DFT results

| crystal | space group | system | functional | remark | result | experimental value |
|---|---|---|---|---|---|---|
| CsYGa4H4 | P2/m | - | PBEsol | - | energy of formation -0.26 eV per atom | - |
| MgSiP2 | R-3m | - | PBE | - | density of states at the Fermi level 0.413 states/eV per atom; mean Fermi velocity 8.307 10⁵ m/s | - |
| Al | Cmcm | - | PBE | - | calculated band gap 0.00 eV | Al (Fm-3m): band gap = 0 eV (a metal, no gap) |
| iron | I4/mmm, No. 139 | applied [110]–[001] shear of +3.38% | WC | - | net moment 0.00 μB per atom | Fe (bct, I4/mmm): saturation moment per atom = 2.2 μB (40 K, 0.8 nm film on MgO(001), Au capped, polarised neutron reflection) |
| L10 AuCu | P4/mmm, No. 123 | +1% biaxial (001) strain at constant perpendicular cell length | LDA | doubtful | mean Fermi velocity 9.479 10⁵ m/s; energy relative to the unstrained cell 3.598 meV/atom | - |
| Hf2 S7 Se1 Sn2 | Cm, No. 8 | - | PBEsol | - | calculated band gap 0.21 eV | - |
| Mo1 Si6 W2 | C222, No. 21 | - | PBEsol | - | lowest optical phonon at the zone centre (negative if imaginary) 155.8 cm⁻¹ | - |
| Cd1 Hg1 S1 Se1 | P3m1, No. 156 | -0.8% uniaxial deformation along [0001] | Stillinger-Weber (force field) | without LO-TO splitting | top optical phonon 346 cm⁻¹ | - |
| Mg2 O6 Si1 Ti1 | R-3, No. 148 | R-3-ordered, unlike-pair fraction 100% | PBEsol | - | mean electron mass 1.90 electron masses | - |
| hexagonal lanthanum oxide | - | ε_biax = +3% in the (0001) plane | GW (G0W0 from PBE) | - | calculated band gap 4.81 eV | unstrained La2O3 (P-3m1): band gap = 6.0 eV (approximate) |
| Ba3HfSn2O9 | P4/mmm | - | MACE-MPA-0 (machine-learned potential) | - | shear modulus (Hill average) 86.94 GPa; Young's modulus (Hill average) 216.4 GPa; Poisson's ratio (Hill average) 0.244; longitudinal speed of sound in a polycrystal 5.929 km/s; transverse speed of sound in a polycrystal 3.449 km/s; elastic Debye temperature 464.8 K | - |
| NaLiTaNbO6 | R3 | -0.75% biaxial strain in the (0001) plane | vdW-DF-cx | - | mean electron mass 1.09 electron masses | - |
| cubic perovskite strontium hafnate | - | - | SevenNet-0 (machine-learned potential) | - | longitudinal speed of sound in a polycrystal 6.353 km/s; transverse speed of sound in a polycrystal 3.624 km/s; elastic Debye temperature 495.1 K | SrHfO3 (orthorhombic perovskite, Pnma): longitudinal speed of sound = 6118 m/s (ceramic, 298 K, 91% dense, ultrasonic pulse-echo), transverse speed of sound = 3531 m/s (ceramic, 298 K, 91% dense, ultrasonic pulse-echo), Debye temperature = 490 K (ceramic, from elastic constants, 91% dense, ultrasonic pulse-echo) |
| B3 N2 P1 | Imm2, No. 44 | applied [001]–[100] shear of +1.5% | GW (G0W0 from PBE) | - | calculated smallest direct gap 1.765 eV | - |
| cubic calcium ruthenium trioxide | - | constrained to the SrRuO3 lattice | optB88-vdW | - | net moment 0.38 μB per atom | - |
| Ca1 Y1 | Pm-3m, No. 221 | - | PBE | - | bulk modulus 28 GPa | - |
| Co8 Mo3 Ti1 | P-4m2, No. 115 | - | PET-OMat-S (machine-learned potential) | - | lowest optical phonon at the zone centre (negative if imaginary) -45.66 cm⁻¹ | - |
| chalcopyrite copper indium diselenide | I-42d, No. 122 | under uniaxial strain of -3% in the [001] direction, other dimensions fixed | PBE | - | energy relative to the unstrained cell 5.211 meV/atom; uniaxial stress, positive in tension -2.228 GPa | - |
| Li1 N1 Ru1 | P63mc, No. 186 | ε_biax = +1.6% in the (0001) plane | PBE | without LO-TO splitting | top optical phonon 603 cm⁻¹ | - |
| Ba2 O6 Ti1 Zr1 | P4/mmm, No. 123 | under uniaxial strain of +2% in the [001] direction, other dimensions fixed | PET-MAD-S 1.6+D3(BJ) (machine-learned potential) | - | energy relative to the unstrained cell 5.013 meV/atom; uniaxial stress, positive in tension 5.661 GPa | - |
| Ti3CoPd2Ge3 | Amm2 | -0.5% uniaxial strain along [100] | PBE | - | longest distance from Pd to its first shell of neighbours 3.092 Å; mean transverse strain 0.189 % | - |
| C2 Ga1 Nb1 | R3m, No. 160 | - | MACE-MPA-0 (machine-learned potential) | - | lowest optical phonon at the zone centre (negative if imaginary) 77.44 cm⁻¹ | - |
| marcasite-type osmium diphosphide | - | under uniaxial strain of +2% in the [100] direction, other dimensions fixed | PBEsol | doubtful | static permittivity 31.0 | - |
| Hg1 Pb1 S1 Se1 | Pmm2, No. 25 | - | LDA | - | calculated band gap 0.00 eV | - |